Computed values

Si dangling bond (backed by one Ge, one O and one Si) with added Cl near the interface of SiO2 on Si0.5Ge0.5(001) strained to Si, Si0.5Ge0.5 side of interface 2, d = 0.7 Å | r2SCAN (remark: one site in one model; shallow levels aren't counted; a lower structure may be missing) | stable charge state across the Si0.5Ge0.5 band gap: 0.00 e